First-principles data

We ran vdW-DF3-opt2 on MoTa3 (110) [Fm-3m] (6.9 Å thick layer) and found that its density of states within about 0.2 eV of the Fermi level is 1.113 states/eV per atom.
When a (10-10) thin film of Ga2MnMg6 (film thickness ~14 Å, plane indexed on the ordered lattice) is calculated with HSE12s (remark: not the ground state), the calculated band gap is 0.00 eV.
We ran r²SCAN+rVV10 on CoMgO3 (0001) [R-3] (9.0 Å thick layer) (remark: doubtful: it includes the strain energy of another functional's geometry) and found that its surface energy is 1.13 J/m2.
When Ta4AlS8 [F-43m] is calculated with DFT (LDA), the formation energy is -1.24 eV/atom.
We ran DFT-r2SCAN on Ni2IrGe [P4/mmm] and found that its lattice constant a is 3.626 Å and its lattice constant c is 3.722 Å.
We ran DFT-r2SCAN on Fe3MnHf4 (110) [P4/mmm] (8.8 Å thick layer) (remark: doubtful) and found that its surface energy is 2.00 J/m2.
We ran r²SCAN+D3(BJ) on an ultrathin sheet of ordered Hf0.4Zr0.2Ti0.4S2 [C2/m] (number of layers: 2) and found that its ionization energy is 6.46 eV.
We ran DFT (LDA) on the neutral Ge_i defect in SnGe11 [C222] (supercell of 24 atoms) and found that its density of states within about 0.4 eV of the Fermi level is 0.271 states/eV per atom.
When the (110) surface of Rb2AgRhCl6 [Fm-3m] (10.5 Å film) is calculated with PET-OMat-S (machine-learned potential), the surface energy is 0.20 J/m2.
We ran HLE17 on Ga2PdSr [R-3m] and found that its density of states within about 0.2 eV of the Fermi level is 0.812 states/eV per atom and its mean Fermi velocity is 4.468 10⁵ m/s.
When the neutral V_Te defect (next to 1 Cd, 2 Mg and 1 Zn) in ordered Mg0.5Cd0.25Zn0.25Te [Amm2] (pure-element reservoirs, 48-atom supercell) is calculated with DFT-r2SCAN, the formation energy is 3.12 eV.
We ran DFT-HSE06 on the Pb_In defect in InCd2AgSe4 [I-42m] (on 1 of 4 sublattice sites) and found that its calculated widest gap near the Fermi level is 0.420 eV and its calculated gap between filled and empty levels is 0.000 eV.